First-principles data

We ran r²SCAN+rVV10 with HSE06 band edges on Fm-3m MgO(100) on Pnma Ca2Ge(100) and found that its valence band offset E_v(film) − E_v(substrate) is -4.41 eV and its conduction band offset E_c(film) − E_c(substrate) is 1.59 eV.